Calculated properties

compound; system; theory; remark; stable charge across the gap of Al0.25Ga0.75N [e]
N dangling bond (backed by two Ga and one Al) with O in place of the N near the interface of SiO2 on the polar faces of Al0.25Ga0.75N; 1.1 Å inside Al0.25Ga0.75N from interface 2, SiO2/Al0.25Ga0.75N on the (000-1) N face; DFT (r2SCAN); "one site in one model; shallow levels aren't counted"; 0.00